[DFT-PBEsol] InGa2BN4 [P-4m2]: calculated band gap = 1.2 eV
[PET-OMat-S (machine-learned potential)] MnFeHfGe2 [I-4m2]: shear modulus (Hill average) = 27.90 GPa, Young's modulus (Hill average) = 78.57 GPa, elastic constant C11 = 159.3 GPa, elastic constant C12 = 158.6 GPa, elastic constant C13 = 105.9 GPa, elastic constant C33 = 219.6 GPa
[DFT-PBEsol] Ga6In2N [Fm-3m]: formation energy = 0.2 eV/atom
[DFT (r2SCAN)] ZnPb3S3Se [R3m]: density = 7.327 g/cm³, mean distance to the nearest neighbour = 2.862 Å, lattice constant a = 4.078 Å, lattice constant c = 40.69 Å, mean distance from the Zn site to its 6 nearest neighbours = 2.681 Å